DFT results

Q: What does r2SCAN+rVV10 give for the reaction PH3(g) → PH2* + H* (dissociative adsorption) at neighbouring atoms of two dimers in one row (bare Ge and bare Ge) on clean Si(001)-(2×1) surface (surface cell area 2.36 nm²) (remark: the adsorbed state is at another site)?
A: The ZPE contribution to the surface reaction barrier Ea, referenced to the adsorbed reactant is -0.12 eV and the ΔE_ZPE of adsorption, prior to reaction is 0.09 eV.

Task: estimate the r2SCAN+rVV10 result for the reaction Si2H5* + H* → SiH2* + SiH4(g) (elimination from an adsorbed fragment; the group's SiH3 leaves with the other site's H) at two neighbouring atoms of a step's edge (Si-Si2H5 and Si-H) on otherwise hydrogen-terminated Si(001) 2x1 surface with non-rebonded SB-type steps (surface cell area 4.73 nm²).
Answer: ZPE correction to Ea -0.05 eV and ΔZPE of reaction (to separated products) -0.05 eV

Task: estimate the r2SCAN+rVV10 result for the etch step (*O)3Si(OH) + HF(g) → (*O)2SiF(OH) + *OH (HF breaking the Si-O back bond) on a-SiO2 slab with a trimethylsilyloxy surface density of 2.1/nm² and a surface OH density of 2.1/nm² (scission of the 1.60 Å bond at the Si with starting Si-O bonds of 1.60, 1.61, 1.62 and 1.65 Å, in-plane cell area 1.45 nm²) (remark: one patch of a glass that a learned potential made; one site of one small amorphous model).
Answer: zero-point contribution to the activation barrier measured from the adsorbed reactant -0.05 eV, change in zero-point energy from the separated reactants to the transition state 0.04 eV, ΔZPE_ads (before reaction) 0.09 eV and ZPE correction to the reaction energy (separated reactants → product) 0.12 eV

Q: What does r2SCAN+rVV10 give for the reaction O-H* + SiH3(NiPr2) → O-SiH3* + HNiPr2 (first ligand exchange) on Ge(100)-(2×1) with one OH and one H per dimer, all OH on the same side of the dimer row (surface cell area 1.28 nm²)?
A: The ZPE contribution to the surface reaction barrier Ea, referenced to the adsorbed reactant is 0.02 eV, the ZPE correction to the apparent activation barrier, measured from the separated reactants is 0.04 eV, the ΔE_ZPE of adsorption, prior to reaction is 0.02 eV and the ZPE correction to the reaction energy, separated reactants → separated products is 0.04 eV.